Simulation summary

r2SCAN meta-GGA run on orthorhombic BAlN₂(0 1 0) (space group Pmn2₁, orthorhombic), slab thickness = 10.1 Å finished: electron affinity = 4.70 eV
r2SCAN meta-GGA run on Na2NiAlF7 (space group Imma) finished: volume = 11.7 Å³/atom
PBE0@PBE run on rhombohedral Sr₂F₃Cl(112̄0) (space group R3m, rhombohedral), slab thickness = 8.3 Å finished: electron affinity = 0.84 eV
HSE06 hybrid DFT run on Cd2HgZnS4 (space group P3m1), As substituting for S (next to 3 Cd and 1 Hg), 6.25% As finished: calculated gap between filled and empty levels = 0.000 eV
PET-OMat-S (machine-learned potential) run on rhombohedral MgSiTe₃ (space group R3m, rhombohedral), atomically thin sheet, layer number N = 1 (remark: doubtful: it includes the strain energy of another functional's geometry) finished: formation energy = -0.19 eV/atom
MACE-MPA-0+D3(BJ) (machine-learned potential) run on monoclinic GaAl₂PAs₂ (space group Cm, monoclinic), neutral P_Ga, 36-atom supercell, referenced to the pure elements finished: formation energy = 1.73 eV
HSE06 hybrid DFT run on In2SbAs (space group P-4m2) (remark: doubtful: it includes the strain energy of another functional's geometry) finished: energy of mixing from InSb and InAs in the F-43m structure = 26.13 meV/atom
r²SCAN+rVV10 run on Ba2LaTaO6 (space group R-3), neutral O vacancy, 30-atom cell finished: calculated widest gap near the Fermi level = 3.076 eV, calculated gap between filled and empty levels = 0.434 eV
r2SCAN meta-GGA run on monoclinic Zr₆Co₄GeSi₅ (space group Cm, monoclinic) finished: density of states within about 0.4 eV of the Fermi level = 0.693 states/eV per atom
GGA-PBEsol run on tetragonal LaCoSi (space group P4/nmm, tetragonal), neutral Hᵢ, 24-site supercell finished: density of states within about 0.4 eV of the Fermi level = 0.703 states/eV per atom, spin polarisation near the Fermi level = 9.79 %, largest spin moment on one atom = 0.300 μB
DFT-LDA run on FeB-type hafnium monosilicide(0 0 1) (space group Pnma, orthorhombic), slab thickness = 5.2 Å finished: surface energy = 2.67 J/m2
r2SCAN meta-GGA run on hexagonal Y₄P₂Se₃ (space group P6̄m2, hexagonal) finished: volume = 27.1 Å³/atom
MACE-MPA-0 (machine-learned potential) run on tetragonal LaAgOS (lanthanum silver oxysulfide) (space group P4/nmm, tetragonal), (1 0 0)-oriented surface, slab thickness = 4.1 Å finished: surface energy = 0.61 J/m2
GGA-PBEsol run on orthorhombic YScInN₃ (space group Imm2, orthorhombic) finished: volume = 12.7 Å³/atom
AM05 run on C54 titanium disilicide finished: density of states within about 0.2 eV of the Fermi level = 0.363 states/eV per atom
GGA-PBEsol run on trigonal CdCuS₂(112̄0) (space group P3m1, trigonal), slab thickness = 7.6 Å finished: work function = 5.72 eV
AM05 run on orthorhombic TiTaSi₄(0 1 0) (space group Amm2, orthorhombic), slab thickness = 7.1 Å (remark: doubtful: it includes the strain energy of another functional's geometry) finished: surface energy = 2.10 J/m2
MACE-MPA-0 (machine-learned potential) run on MgZnBi4O12 (space group Pm) finished: shear modulus (Hill average) = 46.16 GPa, Young's modulus (Hill average) = 116.4 GPa, highest zone-centre vibration of the computed cell = 638.3 cm⁻¹, energy of mixing from MgBi2O6 and ZnBi2O6 in the Pmn21 structure = -0.552 meV/atom, Poisson's ratio (Hill average) = 0.261, longitudinal speed of sound in a polycrystal = 4.415 km/s
r2SCAN meta-GGA run on monoclinic Ti₂SiGe (space group C2/m, monoclinic), In_Si, with 14.3% indium finished: lattice constant a = 5.746 Å, lattice constant b = 7.614 Å, lattice constant c = 2.883 Å, mean distance from the doped site to its 12 nearest neighbours = 2.889 Å, change in volume per atom = 1.812 %
SevenNet-l3i5 (machine-learned potential) run on tetragonal CuAlTe₂ (copper aluminum telluride) (space group I4̄2d, tetragonal), Si_Al, 1 in every 8 substituted finished: substitution energy = 1.44 eV
GGA-PBE run on monoclinic Ag₃In (space group C2/m, monoclinic), Pb_In, with 25% lead finished: density of states within about 0.4 eV of the Fermi level = 0.305 states/eV per atom
GGA-PBE run on rock-salt LuBi (space group Fm-3m), (001) surface, 6.2 Å film finished: mean distance to the nearest neighbour = 3.095 Å, distance between the film's outermost nuclei = 3.660 Å, shortest distance between two atoms = 3.095 Å
GGA-PBE run on monoclinic In₆Sn(1 0 0) (space group C2/m, monoclinic), slab thickness = 11.2 Å (remark: doubtful: it includes the strain energy of another functional's geometry) finished: surface energy = 0.35 J/m2
DFT-LDA run on rock salt scandium mononitride(0 0 1), slab thickness = 20.3 Å finished: surface energy = 1.50 J/m2